Simulation summary

Within DFT-r2SCAN, Pb2Mg2Rb3Cs (Pm, monoclinic) (remark: may be too low, without LO-TO splitting) is found to have a maximum phonon frequency of 284 1/cm.